Computed values

Within HSE06+D3, Sb2Se2Te (space group R-3m) (under uniaxial strain of +2% in the [11-20] direction, other dimensions fixed) is found to have a theoretical min. direct gap of 0.869 eV, a strain energy Es of 2.918 meV/atom and a stress along the uniaxial loading direction (positive for tension) of 1.549 GPa. Within DD-RSH-CAM, PbCd2SSe2 (space group Cm) is found to have a theoretical min. direct gap of 2.905 eV. Ca2BiPO6 (space group Cmc21) was studied in r2SCAN, where its theoretical min. direct gap equals 4.006 eV. C16H4F6P2S2 (space group P-1) was studied in rVV10, where its theoretical min. direct gap equals 1.623 eV. CdGa2SiO6 (space group R3) was studied in TPSS, where its theoretical min. direct gap equals 2.377 eV. Within HSE06+D3, C8H8OSe2 (space group P-1) (pressure: 1 GPa) is found to have a theoretical min. direct gap of 2.639 eV. Within B1WC, Cu2CaGeTe4 (space group I-4) is found to have a theoretical min. direct gap of 0.765 eV. Within LDA, Na2ZnBr2I2 (space group P1) is found to have a theoretical min. direct gap of 3.079 eV. Within LDA, Zr2Pt2S3Se5 (space group Pm) (remark: doubtful: the gap is so narrow that the bands may be crossed or inverted) is found to have a theoretical min. direct gap of 0.158 eV. ZrGeO4 (space group Cmmm) was studied in GW (G0W0 from LDA), where its theoretical min. direct gap equals 3.186 eV. SrLiAs (space group P63/mmc) was studied in optPBE-vdW, where its theoretical min. direct gap equals 1.321 eV. C14H14F2N2OZn (space group P-1) was studied in GW (G0W0 from PBEsol), where its theoretical min. direct gap equals 3.868 eV.